Simulation summary

## Cs2SrClI3 (Immm)
DFT (PBEsol) results
remark: doubtful
hole conductivity effective mass (directional harmonic mean): 1.651 m0

## Hf2Zr2TiS10 (hafnium zirconium titanium sulfide) (R3m)
MACE-MPA-0 (machine-learned potential) results
second-order elastic constant C44: 27.88 GPa
Hill-averaged Poisson ratio: 0.244
longitudinal wave velocity of the polycrystalline aggregate: 5.413 km s⁻¹
shear sound speed (polycrystalline): 3.148 km s⁻¹
θD from elastic constants: 397.1 K